{"formula": "Al0.25Ga0.75N grown pseudomorphically on GaN(0001)", "case": "interstitial H (charge +1; 2.4 Å into the GaN from the interface at the Ga face (0001) of GaN; nearest its centre are H at 0.0 Å, N at 1.0 Å and Ga at 2.0 Å) in a stack", "xc": "PBEsol on HSE06 geometries", "remark": "atoms' shifts narrowly missed their lab check; one small model of the interface; the alloy is an ordered stand-in", "defect-induced ΔE_B(N 1s) (initial state, averaged over 4 atoms 3.3 Å from the defect center) [eV]": 0.31, "defect-induced ΔE_B(Ga 2p) (initial state, averaged over 2 atoms 3.3 Å from the defect center) [eV]": 0.33}